DFT results

Calculations on TiNb [Pm-3m] with MACE-MPA-0 (machine-learned potential) yield an alloy formation energy referenced to the Im-3m phases of niobium and titanium of 33.07 meV/atom.